amorphous SiO2 of low density, one He atom | transition-state theory on PBE0-D3(BJ) on r2SCAN+rVV10 geometries (remark: not checked against measurements; the glass is a bond-switching model; may be far too high, as there is hardly a barrier; uncertain by an order of magnitude or more; a real film may be far more permeable; in some cells what the saddle joins is unconfirmed, or the top is approximate, as no saddle converged) | median log10 gas permeability over 5 cells (mol·m⁻¹·s⁻¹·Pa⁻¹, dilute limit, 25 °C): -12.2 | median log10 gas permeability over 5 cells (mol·m⁻¹·s⁻¹·Pa⁻¹, dilute limit, 200 °C): -12.3 | median log10 gas permeability over 5 cells (mol·m⁻¹·s⁻¹·Pa⁻¹, dilute limit, 400 °C): -12.3 | median log10 gas permeability over 5 cells (mol·m⁻¹·s⁻¹·Pa⁻¹, dilute limit, 900 °C): -12.2